diamond-cubic germanium, Pt_{Ge} defect, at the measured lattice, charge -1, spin 1/2, about Cs symmetry, nucleus: Ge with 1 Pt at 2.39 Å and 3 Ge at 2.44 to 2.49 Å, 2.39 Å from the atom with the most spin, mean of 2 alike; PBEsol on HSE06 geometries (remark: not a gapped ground state in this method; sensitive to the k-mesh; rough, as it's sensitive to the k-mesh; the isotropic part lacks core polarization); ⁷³Ge Fermi contact hyperfine interaction: -23.4 MHz; uniaxial part (A∥ − A_iso)/2 of the Ge-73 hyperfine tensor: -2.14 MHz